Calculations on a C atom (in a molecule with no bond to the surface; bonded to 2 H, N and C; one of 4 alike) of intact adsorbed SiH2(NEt2)2 on α-cristobalite SiO2(101) with 4.9 single silanols per nm² (coverage 0.61 per nm²) with r²SCAN+rVV10 yield an internuclear distance of the carbon-hydrogen bond of 1.09 Å, an internuclear distance of the carbon-nitrogen bond of 1.47 Å, a bonded C–C distance of 1.52 Å and a perpendicular height above the outermost heavy atom of the adsorbate-free substrate of 3.0 Å.